Computed values

NiPt2Fe (P4/mmm), cadmium on the nickel site, 25% Cd doping by r2SCAN meta-GGA -> density of states within about 0.4 eV of the Fermi level 0.638 states/eV per atom, spin polarisation near the Fermi level -57.70 %, net spin moment of the cell 19.41 μB, largest spin moment on one atom 3.491 μB